TiOBr (Pmmn), sheet, 1 layer; vdW-DF-cx (remark: doubtful: it includes the strain energy of another functional's geometry); formation energy: -2.44 eV per atom
triclinic HfSnSe$_{2}$S$_{2}$ (P1); DFT-PBEsol; energy of mixing from HfSnS4 and HfSnSe4 in the Pc structure: 14.44 meV/atom
rutile hafnia, (001) surface, 9.6 Å film; DFT (r2SCAN); ionization energy: 6.27 eV
orthorhombic Ga$_{3}$BNP$_{3}$ (Amm2); DFT-PBEsol; bulk modulus: 116 GPa